{"compound": "gallium monoarsenide", "system": "F_As, charge 0, C2v symmetry", "method": "r²SCAN", "mean bond length d_F–Ga from the defect F to its 2 nearest Ga atoms (64-atom host supercell, 1×1×1 k-mesh) [Å]": 2.037, "net spin magnetic moment [μB]": 0}